Crystal; Symmetry; Theory; Result
Ge5C; Fmmm; r²SCAN; "density 5.105 g/cm³; mean NN distance 2.201 Å; lattice parameter a 3.858 Å; unit-cell parameter b 9.354 Å; cell length c 27.05 Å; average distance from the Ge site to the atoms in its nearest-neighbour shell 2.369 Å"
HgMoF₆; R3̄m, no. 166; rev-vdW-DF2; "density 4.677 g/cm³; mean NN distance 2.030 Å; shortest distance between molybdenum and a neighbouring atom 1.859 Å"